Calculated properties

B3LYP-D4/C-PCM with 12 explicit outer waters run on [Ti(H2PO2)(OH)3(H2O)2] dissolved in water, octahedral, singlet, ligand bound by 1 O; ligand, in any protonation state: hypophosphite finished: mean coordination bond length ⟨Ti–O_lig⟩ = 2.076 Å, average Ti–OH bond length = 1.844 Å, mean Ti–O(water) bond distance = 2.188 Å, hydrogen-bond number NHB (donor: solute, acceptor: outer waters) = 5, number of hydrogen bonds donated to the solute by outer-shell water molecules = 5